Computed values

HSE06-D3(BJ)//r2SCAN+rVV10 with a ωB97M-V cluster correction gives the etch step (*Si)(*SiH)2SiH + HCl(g) → (*SiH)2SiHCl + *SiH (HCl breaking the Si-Si back bond) on Si(110) with a monolayer of H (one on each outermost Si atom) (simulation cell of 1.25 nm²) (remark: r2SCAN+rVV10 missed its lab check on barriers) a forward barrier from the adsorbed state of 2.44 eV, an E(TS) − E(separated reactants) of 2.31 eV, a ΔE‡_rev of 2.75 eV and an overall activation energy (maximum energy increase from any state to any subsequent state) of 2.44 eV.

RPBE//r2SCAN+rVV10 predicts that the reaction GeH4(g) → GeH3* + H* (dissociative adsorption) at the two atoms of one dimer (bare Si and bare Si) on clean Ge(001)-(2×1) with its surface layer replaced by Si (A = 2.56 nm² per surface cell) (remark: r2SCAN+rVV10 missed its lab check on barriers) has an Ea (relative to the adsorbed state) of 0.20 eV, an apparent activation energy (TS relative to the separated reactants) of 0.30 eV, a backward reaction barrier of 2.06 eV and an overall activation energy, largest rise from any state to a later one of 0.30 eV.

optB88-vdW//r2SCAN+rVV10 gives the reaction N-H* + Ru(EtCp)2 → N-Ru(EtCp)* + EtCpH (Ru(EtCp)2 = bis(ethylcyclopentadienyl)ruthenium) at a full inhibitor layer of 2,2,6,6-tetramethyl-3,5-heptanedione (enol) (bound by Hthd + NH2* → C11H19O2* + NH3; 1.7 per nm²), less one molecule per cell, on amorphous Si3N4 with 4.3 NH2 and 4.3 NH per 100 Å² of surface (A = 1.16 nm² per cell) (remark: not checked against measurements; crowded by its periodic images; its edge-sharing tetrahedra may be unusually reactive; one patch of a glass that a learned potential made; the reference layer relaxed to a lower form; the slab has a lower form) an activation energy Ea referenced to the adsorbed state of 2.44 eV.

RPBE//r2SCAN+rVV10 predicts that the etch step *Ni + *F → NiF(g) (the Ni is an adatom, and takes F from the terrace) on (110) surface of NiAl with 1.1 terrace F per nm² (surface area of 0.92 nm² per cell) (remark: not checked against measurements; another form of the site takes a further ligand with no barrier) has a kinetic barrier of 0.13 eV and a reverse activation barrier relative to the adsorbed products of -0.08 eV.

rev-vdW-DF2//r2SCAN+rVV10 predicts that the reaction OH* + Hthd → thd* + H2O (Hthd = 2,2,6,6-tetramethyl-3,5-heptanedione (enol)) on a-SiO2 slab with 4.1 surface OH per nm² (A = 1.45 nm² per cell) (remark: r2SCAN+rVV10 missed its lab check on barriers; one patch of a glass that a learned potential made; the slab has a lower form) has an activation energy Ea referenced to the adsorbed state of 1.21 eV and an apparent barrier (transition state vs. separated reactants) of 0.06 eV.

RPBE//r2SCAN+rVV10 predicts that the reaction Sn (second layer) + Ge (top layer) → Sn (top layer) + Ge (second layer) (direct exchange between the top two layers; the two bonded atoms swap places directly, with no adatom or vacancy to help) on Ge(001)-2x1:H (A = 2.56 nm² per surface cell) (remark: not checked against measurements) has a ΔE‡ of 2.00 eV, a backward reaction barrier of 2.02 eV and an overall activation energy, largest rise from any state to a later one of 2.15 eV.

HSE06-D3(BJ)//r2SCAN+rVV10 gives the reaction Ge2H6 → Ge2H5* + H* (with the H going to the surface's N or O, opening one of the surface's Si-N bonds) on amorphous Si2N2O surface terminated with 1.7 NH2, 3.4 OH and 3.4 NH groups per nm² (A = 1.18 nm² per cell) (remark: r2SCAN+rVV10 missed its lab check on barriers; an unconfirmed saddle; its edge-sharing tetrahedra may be unusually reactive; one patch of a glass that a learned potential made; the saddle may be that of another motion; the slab has a lower form) an activation energy Ea referenced to the adsorbed state of 1.62 eV and an apparent barrier (transition state vs. separated reactants) of 1.02 eV.

rev-vdW-DF2//r2SCAN+rVV10 predicts that the reaction O-HfCl3* + H2O → O-HfCl2(OH)* + HCl (co-reactant's ligand exchange; following O-H* + HfCl4 → O-HfCl3* + HCl; the grafted Hf is bonded to two O and one OH of the surface) on hydroxylated monoclinic-phase ZrO2 (001), bridging OH site density 7.5 per nm² (A = 1.07 nm² per surface cell) (remark: r2SCAN+rVV10 missed its lab check on barriers; a higher saddle may lie on the way; a lower path may exist; other bonds change too; the barrier may be largely the molecule's release from another site) has an Ea (relative to the adsorbed state) of 0.97 eV, an apparent activation energy (TS relative to the separated reactants) of -0.13 eV, a reverse barrier relative to an intermediate state of 0.83 eV and a maximum uphill energy along the full pathway through desorption, from any state to any later one of 1.08 eV.

ωB97M-V//r2SCAN+rVV10 gives the reaction OH* + AcOH → OAc* + H2O (AcOH = acetic acid) on a-Ta2O5 slab with 4.7 surface OH per nm² (A = 1.27 nm² per cell) (remark: r2SCAN+rVV10 missed its lab check on barriers; an approximate top, which may be no true saddle; one patch of a glass that a learned potential made; the slab has a lower form) an activation energy Ea referenced to the adsorbed state of 0.44 eV and an apparent barrier (transition state vs. separated reactants) of -1.10 eV.

rev-vdW-DF2//r2SCAN+rVV10 gives the reaction C6H4N3* + H2 → benzotriazole + H* at a full inhibitor layer of benzotriazole (bound by benzotriazole + OH* → C6H4N3* + H2O; 3.6 per nm²) on amorphous Al2O3 with 7.2 OH per nm² (1.11 nm² cell) (remark: r2SCAN+rVV10 missed its lab check on layers' densities and losses; includes a surface proton's move; one patch of a glass that a learned potential made; other bonds change too; the slab has a lower form) an activation energy Ea referenced to the adsorbed state of 1.70 eV.

HSE06-D3(BJ)//r2SCAN+rVV10 predicts that the reaction SiH2Cl* → SiHCl* + H* (decomposition of an adsorbed fragment; the group's H moves to a surface Si atom that is three or more bonds from its site, and its Si atom bonds to a surface Si atom that is two bonds from its site) at the two atoms of one dimer (Si-SiH2Cl and Si-Cl) on otherwise pristine Si(001)-2×1 surface except for one P atom located just underneath the site (A = 2.36 nm² per surface cell) (remark: r2SCAN+rVV10 missed its lab check on barriers; a bare dimer is flat rather than buckled in some state; a spin crossing wasn't calculated; its electronic state is in doubt) has a ΔE‡ of 0.94 eV and a backward reaction barrier of 1.30 eV.

r2SCAN+rVV10 predicts that the reaction BuCCH → C6H9* + H* (by C-H scission, with the H going to the surface's N; BuCCH = 1-hexyne) on bare TiN(100) (1.16 nm² cell) (remark: this method missed its lab check on barriers) has an activation energy Ea referenced to the adsorbed state of 1.16 eV and an apparent barrier (transition state vs. separated reactants) of -0.02 eV.

ωB97M-V//r2SCAN+rVV10 gives the reaction H2O(g) → OH* + H* (dissociative adsorption; OH goes to the Si atom and H to the C atom) at two bonded surface atoms (bare Si and bare C) on otherwise H-covered 4H-SiC(11-20) (A = 1.07 nm² per surface cell) (remark: r2SCAN+rVV10 missed its lab check on barriers) an Ea (relative to the adsorbed state) of 0.19 eV, an apparent activation energy (TS relative to the separated reactants) of -0.92 eV and a backward reaction barrier of 3.16 eV.

RPBE//r2SCAN+rVV10 predicts that the reaction Ru(EtCp)2 → C14H17Ru* + H* (by C-H scission; Ru(EtCp)2 = bis(ethylcyclopentadienyl)ruthenium) on 1 ML H(fcc)/Ru(0001) (A = 1.01 nm² per cell) (remark: r2SCAN+rVV10 missed its lab check on barriers) has an activation energy Ea referenced to the adsorbed state of 2.17 eV and an apparent barrier (transition state vs. separated reactants) of 2.45 eV.

ωB97M-V//r2SCAN+rVV10 with a CCSD(T) cluster correction gives the reaction C2H4(g) → C2H4* (addition to dangling bonds; one C atom bonds to the bare site) at a bare C atom on otherwise H-covered diamond(001)-2×1 (H bonded to a neighbouring C, A = 1.01 nm² per cell) (remark: r2SCAN+rVV10 missed its lab check on barriers) an Ea (relative to the adsorbed state) of 0.19 eV, an apparent activation energy (TS relative to the separated reactants) of -0.02 eV, a backward reaction barrier of 1.15 eV and an overall activation energy, largest rise from any state to a later one of 0.19 eV.

rev-vdW-DF2//r2SCAN+rVV10 gives the reaction H2O(g) + H* → OH* + H2(g) (exchange with a surface group; the molecule's H atom bonds to the surface group's H atom, and the rest of the molecule stays on the surface) at a surface Ga atom on otherwise clean GaN(11-20) (in-plane supercell area of 1.14 nm²) (remark: not checked against measurements; the barrier may be largely the molecule's release from another site) a forward barrier from the adsorbed state of 1.76 eV, a ΔE‡ relative to separated reactants of 0.14 eV and an activation barrier for the reverse reaction, starting from the adsorbed products of 0.80 eV.

rev-vdW-DF2//r2SCAN+rVV10 gives the reaction SiH2Cl2(g) → SiH2Cl* + Cl* (dissociative adsorption) at the two atoms of one dimer (bare Si and bare Si) on Si0.75Ge0.25(001)-2×1 with co-adsorbed H on surrounding sites (A = 2.41 nm² per surface cell) (remark: r2SCAN+rVV10 missed its lab check on barriers; one random arrangement of the alloy) an Ea (relative to the adsorbed state) of 0.09 eV, an apparent activation energy (TS relative to the separated reactants) of -0.30 eV, a backward reaction barrier of 1.92 eV and an overall activation energy, largest rise from any state to a later one of 0.09 eV.

RPBE//r2SCAN+rVV10 gives the reaction aniline → C6H6N* + H* (by C-H scission) on bare TiSi2(001) in the C54 phase (A = 1.57 nm² per cell) (remark: r2SCAN+rVV10 missed its lab check on barriers; includes a rearrangement of the surface; the slab has a lower form) an activation energy Ea referenced to the adsorbed state of 1.18 eV.

rev-vdW-DF2//r2SCAN+rVV10 gives the reaction Cl* + H* → HCl(g) (recombinative desorption) at neighbouring atoms of two dimers in one row (Ge-Cl and Ge-H) on hydrogen-covered Ge0.875Sn0.125 (001) surface with 2×1 periodicity, apart from the reaction site, with in-plane lattice constrained to germanium (ε = −1.9%) (A = 2.56 nm² per surface cell) (remark: r2SCAN+rVV10 missed its lab check on barriers; one random arrangement of the alloy; the saddle may be that of another motion) a ΔE‡ of 1.65 eV, an Ea,rev (from adsorbed products) of 0.02 eV and a maximum uphill energy along the full pathway through desorption, from any state to any later one of 1.72 eV.

r2SCAN+rVV10 gives the reaction H* + H* → H2(g) (recombinative desorption) at the two atoms of one dimer (Ge-H and Ge-H) on otherwise clean Ge(001)-2×1, strained by −1.5% in its plane (2.48 nm² cell) (remark: this method missed its lab check on barriers; a higher saddle may lie on the way; other bonds change too; the surface rearranged as it relaxed) a ΔE‡ of 1.97 eV and an Ea,rev (from adsorbed products) of 0.82 eV.

rev-vdW-DF2//r2SCAN+rVV10 predicts that the reaction aniline → NHPh* + H* (by N-H scission) on clean Co(0001) surface (A = 0.84 nm² per cell) (remark: r2SCAN+rVV10 missed its lab check on barriers) has an activation energy Ea referenced to the adsorbed state of 0.83 eV and an apparent barrier (transition state vs. separated reactants) of -0.98 eV.

rev-vdW-DF2//r2SCAN+rVV10 gives the reaction O-GaMe2* + H2O → O-GaMe(OH)* + CH4 (co-reactant's ligand exchange; following O-H* + GaMe3 → O-GaMe2* + CH4; the grafted Ga is bonded to two O of the surface) on amorphous InGaZnO4 with an areal OH density of 6.9 groups/nm² (A = 1.16 nm² per surface cell) (remark: r2SCAN+rVV10 missed its lab check on barriers; a lower path may exist; one patch of a glass that a learned potential made; other bonds change too; the barrier may be largely the molecule's release from another site) an Ea (relative to the adsorbed state) of 1.39 eV, an apparent activation energy (TS relative to the separated reactants) of 0.54 eV and an Ea,rev (from adsorbed products) of 1.42 eV.

optB88-vdW//r2SCAN+rVV10 gives the reaction [C4H10O3P]H* + MoCl5 → [C4H10O3P]MoCl4* + HCl at a full inhibitor layer of butylphosphonic acid (bound by BuPO3H2 → PC4H10O3* + ½ H2; 5.4 per nm²) on clean W(110) surface (A = 1.48 nm² per cell) (remark: not checked against measurements; from a constrained structure, not a true saddle; the adsorbed precursor is ionized, so this holds only at about one per cell) an activation energy Ea referenced to the adsorbed state of 2.72 eV.

RPBE//r2SCAN+rVV10 gives the ligand transfer F* + TiCl4 → Cl* + TiFCl3, which hands Cl to the added Zr atom (originally bonded to 6 F) on β-ZrF4(100) with one extra ZrF4 unit (surface area of 1.54 nm² per cell) (remark: r2SCAN+rVV10 missed its lab check on barriers; a higher saddle may lie on the way; a lower path may exist; the saddle may be that of another motion; this method's largest rise lies between other states) an activation energy Ea, referenced to the adsorbed state of -0.45 eV, an energy of the transition state relative to the isolated reactants of 0.57 eV, a barrier for the reverse step, starting from an intermediate of 0.09 eV and an effective activation energy Ea,eff (largest uphill climb from any state to a later one, desorption included) of 1.07 eV.

HSE06-D3(BJ)//r2SCAN+rVV10 predicts that the etch step *HfBr3 + HBr(g) → *HfBr3-Br + H (on 1 O) (HBr splitting its H-Br bond; once the site has reacted with 3 HBr) on bare amorphous HfO2 surface (surface area of 1.19 nm² per cell) (remark: not checked against measurements; a higher saddle may lie on the way; a lower path may exist; a surface atom is also pulled from its site; one patch of a glass that a learned potential made; the saddle covers only a later part of the step; the saddle may be that of another motion) has a forward activation energy, relative to the initial state (IS) of 0.01 eV, an energy of the transition state relative to the isolated reactants of -0.72 eV and an overall energy barrier (largest energy rise from any state to any later state) of 0.01 eV.

optB88-vdW//r2SCAN+rVV10 predicts that the reaction C8H17S* → C8H17* + S* at a full inhibitor layer of 1-octanethiol (bound by OctSH → C8H17S* + ½ H2; 6.1 per nm²) on clean Cu(111) surface (A = 1.48 nm² per cell) (remark: r2SCAN+rVV10 missed its lab check on layers' densities and losses) has an energy barrier to reaction of 1.40 eV.

rev-vdW-DF2//r2SCAN+rVV10 gives the reaction N-H* + N-AlMe(OiPr)* → (N)2Al(OiPr)* + CH4 (later ligand exchange; following N-H* + AlMe2(OiPr) → N-AlMe(OiPr)* + CH4; the grafted Al is bonded to one N and one NH2 of the surface) on AlN(10-10) with full NH2 coverage of the surface Al sites and full H coverage of the surface N sites (one per site) (A = 0.93 nm² per surface cell) (remark: r2SCAN+rVV10 missed its lab check on barriers; may be largely strain) a ΔE‡ of 1.53 eV and an Ea,rev (from adsorbed products) of 1.27 eV.

RPBE//r2SCAN+rVV10 predicts that the ligand transfer F* + AlCl(CH3)2 → CH3* + AlFCl(CH3), which hands CH3 to a top Ga atom (originally bonded to 3 F and 2 O) on fluorinated β-Ga2O3(010) with 11.6×10¹⁴ F/cm² (surface area of 1.37 nm² per cell) (remark: r2SCAN+rVV10 missed its lab check on barriers; a higher saddle may lie on the way; the saddle covers only a later part of the step; the saddle may be that of another motion; the surface is metastable, as it has a lower form) has a forward activation energy, relative to the initial state (IS) of 0.03 eV, an energy of the transition state relative to the isolated reactants of -0.67 eV and an effective activation energy Ea,eff (largest uphill climb from any state to a later one, desorption included) of 0.07 eV.